Simulation summary

OH-terminated amorphous SiO2 (4.1 OH nm⁻²), (cyclopentadienyl)indium adsorbed, 1.45 nm² supercell by transition-state theory on rev-vdW-DF2//r2SCAN+rVV10 (remark: not checked against measurements; one patch of a glass that a learned potential made; the reference surface relaxed to a lower form; the slab has a lower form) -> Arrhenius activation energy of molecular desorption (250 °C) 0.68 eV, log10 of the rate constant of molecular desorption in s⁻¹ (150 °C) 7.8, log10 of the rate constant of molecular desorption in s⁻¹ (250 °C) 9.4, log10 of the rate constant of molecular desorption in s⁻¹ (350 °C) 10.4, log10 of the rate constant of molecular desorption in s⁻¹ (450 °C) 11.1
OH-terminated amorphous Al2O3 (7.2 OH nm⁻²), MoCl5 adsorbed on a full inhibitor layer of 1,2,4-triazole (bound by triazole + OH* → C2H2N3* + H2O; 2.7 per nm²), less one molecule per cell,, 1.11 nm² supercell by transition-state theory on optB88-vdW//r2SCAN+rVV10 (remark: not checked against measurements; one patch of a glass that a learned potential made; the slab has a lower form; with estimated vibrations) -> Arrhenius activation energy of molecular desorption (400 °C) 1.81 eV, log10 of the rate constant of molecular desorption in s⁻¹ (250 °C) 0.6, log10 of the rate constant of molecular desorption in s⁻¹ (400 °C) 4.5, log10 of the rate constant of molecular desorption in s⁻¹ (550 °C) 7.0
bare (110) face of tungsten, MoCl5 adsorbed on a full inhibitor layer of bis(dimethylamino)dimethylsilane (bound by SiMe2(NMe2)2 → SiC4H12N* + C2H6N*; 1.3 per nm²), 1.48 nm² supercell by transition-state theory on r2SCAN+rVV10 (remark: not checked against measurements; the adsorbed precursor is ionized, so this holds only at about one per cell; with estimated vibrations) -> Arrhenius activation energy of molecular desorption (400 °C) 1.96 eV, log10 of the prefactor of molecular desorption in s⁻¹ (400 °C) 16.8, log10 of the rate constant of molecular desorption in s⁻¹ (250 °C) -2.1, log10 of the rate constant of molecular desorption in s⁻¹ (400 °C) 2.2, log10 of the rate constant of molecular desorption in s⁻¹ (550 °C) 4.8
bare (0001) face of ruthenium, (cyclopentadienyl)tris(dimethylamido)hafnium adsorbed on a full inhibitor layer of benzotriazole (bound by benzotriazole → C6H5N3*; 1.9 per nm²), less one molecule per cell,, 1.57 nm² supercell by transition-state theory on r2SCAN+rVV10 (remark: not checked against measurements; with estimated vibrations) -> Arrhenius activation energy of molecular desorption (250 °C) 1.84 eV, log10 of the prefactor of molecular desorption in s⁻¹ (250 °C) 23.9, log10 of the rate constant of molecular desorption in s⁻¹ (150 °C) 2.0, log10 of the rate constant of molecular desorption in s⁻¹ (250 °C) 6.2, log10 of the rate constant of molecular desorption in s⁻¹ (350 °C) 9.0
OH-terminated amorphous HfO2 (6.7 OH nm⁻²), (cyclopentadienyl)tris(dimethylamido)hafnium adsorbed on a full inhibitor layer of butyltrihydroxysilane (bound by Si(nBu)(OH)3 + OH* → SiC4H11O3* + H2O; 4.2 per nm²), less one molecule per cell,, 1.19 nm² supercell by transition-state theory on optB88-vdW//r2SCAN+rVV10 (remark: not checked against measurements; one patch of a glass that a learned potential made; the reference layer relaxed to a lower form; with estimated vibrations) -> Arrhenius activation energy of molecular desorption (250 °C) 1.03 eV, log10 of the rate constant of molecular desorption in s⁻¹ (150 °C) 6.8, log10 of the rate constant of molecular desorption in s⁻¹ (250 °C) 9.2, log10 of the rate constant of molecular desorption in s⁻¹ (350 °C) 10.8
bare TiN(100) slab, 2,2,6,6-tetramethyl-3,5-heptanedione (enol) adsorbed, 1.78 nm² supercell by transition-state theory on optB88-vdW//r2SCAN+rVV10 (remark: not checked against measurements) -> Arrhenius activation energy of molecular desorption (250 °C) 2.13 eV, log10 of the rate constant of molecular desorption in s⁻¹ (150 °C) -5.7, log10 of the rate constant of molecular desorption in s⁻¹ (250 °C) -0.8, log10 of the rate constant of molecular desorption in s⁻¹ (350 °C) 2.5, log10 of the rate constant of molecular desorption in s⁻¹ (450 °C) 4.8
bare (110) face of molybdenum, Mo(CO)6 adsorbed on a full inhibitor layer of aniline (bound by aniline → C6H6N* + ½ H2; 2.6 per nm²), 1.54 nm² supercell by transition-state theory on r2SCAN+rVV10 (remark: not checked against measurements; with estimated vibrations) -> Arrhenius activation energy of molecular desorption (250 °C) 0.42 eV, log10 of the prefactor of molecular desorption in s⁻¹ (250 °C) 16.4, log10 of the rate constant of molecular desorption in s⁻¹ (150 °C) 11.4, log10 of the rate constant of molecular desorption in s⁻¹ (250 °C) 12.4, log10 of the rate constant of molecular desorption in s⁻¹ (350 °C) 13.0
amorphous Si3N4 surface with 4.3 NH2 nm⁻² and 4.3 NH nm⁻², MoCl5 adsorbed on a full inhibitor layer of pinacolborane (bound by HBpin + H* → BC6H12O2* + H2; 1.7 per nm²), less one molecule per cell,, 1.16 nm² supercell by transition-state theory on optB88-vdW//r2SCAN+rVV10 (remark: not checked against measurements; one patch of a glass that a learned potential made; the slab has a lower form; with estimated vibrations) -> Arrhenius activation energy of molecular desorption (400 °C) 1.69 eV, log10 of the rate constant of molecular desorption in s⁻¹ (250 °C) 3.4, log10 of the rate constant of molecular desorption in s⁻¹ (400 °C) 7.1, log10 of the rate constant of molecular desorption in s⁻¹ (550 °C) 9.4
bare Cu(111), methoxo(methyl)bis(methylcyclopentadienyl)hafnium adsorbed on a full inhibitor layer of 3-hexyne (bound by hexyne → C6H9* + ½ H2; 2.7 per nm²), less one molecule per cell,, 1.48 nm² cell by transition-state theory on r2SCAN+rVV10 (remark: not checked against measurements; with estimated vibrations) -> Arrhenius activation energy of molecular desorption (250 °C) 0.92 eV, log10 of the prefactor of molecular desorption in s⁻¹ (250 °C) 18.8, log10 of the rate constant of molecular desorption in s⁻¹ (150 °C) 7.8, log10 of the rate constant of molecular desorption in s⁻¹ (250 °C) 9.9, log10 of the rate constant of molecular desorption in s⁻¹ (350 °C) 11.3